First-principles data

Formula; Space group; System; Method; Remark; Result
AlAs4GaIn4Sb2; C2/m; -; PET-OMAD-S (machine-learned potential); -; "shear modulus (Hill average) 23.54 GPa; Young's modulus (Hill average) 62.78 GPa; highest zone-centre vibration of the computed cell 223.4 cm⁻¹; energy of mixing from In2AlAs2Sb and In2GaAs2Sb in the P-3m1 structure -1.019 meV/atom; Poisson's ratio (Hill average) 0.334; longitudinal speed of sound in a polycrystal 3.750 km/s"
Ag2Si2Y; I4/mmm; substitutional Sr impurity at the Y site, substituted fraction x = 1/5; MS1; doubtful: it includes the strain energy of another functional's geometry; substitution energy 0.8 eV
VCoPt14; P4/mmm; neutral Pt vacancy (site 4 of 5), 32-atom cell; r²SCAN; -; "mean outward shift of the defect site's first shell of neighbours -0.083 Å; largest shift of a host atom 0.099 Å"
Ru6SiV5; Cmmm; neutral vanadium monovacancy (next to 8 Ru and 6 V), supercell of 36 atoms; r2SCAN+SOC; -; density of states within about 0.4 eV of the Fermi level 0.868 states/eV per atom
SrLaAuSTe2; Cmcm; (010) surface, 21.6 Å film; PBEsol+D3(BJ); -; ionization energy 3.5 eV
BaCoLa2; P-3m1; -; TASK; -; "density of states within about 0.2 eV of the Fermi level 0.943 states/eV per atom; mean Fermi velocity 2.875 10⁵ m/s"
NiRh3(111) surface; Pm-3m; 4.3 Å thick; r²SCAN; doubtful; density of states within about 0.2 eV of the Fermi level 1.258 states/eV per atom
AgRu5Sc6(001) surface; Immm; 6.7 Å thick; vdW-DF2; -; work function 4.5 eV
BaBiO6Rh; P312; neutral native Rh interstitial, supercell of 27 atoms; r²SCAN; -; "net spin moment of the cell 3 μB; largest spin moment on one atom 0.549 μB"
C3Ge3Si2; Fmm2; neutral antisite Ge on the C sublattice (site 2 of 2), supercell of 40 atoms; HSE06; -; "mean outward shift of the defect site's first shell of neighbours 0.306 Å; largest shift of a host atom 0.329 Å"
NiP2; Pnnm; substitutional Cu impurity at the Ni site, substituted fraction x = 1/8; r²SCAN; -; "lattice constant a 4.373 Å; lattice constant b 5.474 Å; lattice constant c 3.487 Å; mean distance from the doped site to its 6 nearest neighbours 2.326 Å; change in volume per atom 1.417 %"
Ge2Pd6Sb; P-62m; -; r²SCAN; -; volume 16 Å³/atom
C2Hf3Zr; R-3m; substitutional vanadium impurity at the Hf site, substituted fraction x = 1/12; r²SCAN; -; "lattice constant a 6.551 Å; lattice constant c 15.73 Å; mean distance from the doped site to its 3 nearest neighbours 2.067 Å; change in volume per atom -1.936 %"
BaYCuNiO5; P4mm; neutral Cu vacancy, 36-atom cell; HSE06; -; "density of states within about 0.4 eV of the Fermi level 0.106 states/eV per atom; spin polarisation near the Fermi level 85.08 %; net spin moment of the cell 3 μB; largest spin moment on one atom 1.348 μB"
RbAuC2; P4/mmm; (110) surface, 9.5 Å film; GGA-PBEsol; -; surface energy 0.1 J/m2
PbO; Pnma; sheet, 2 layers; r2SCAN+rVV10; -; cleavage energy 0.4 J/m2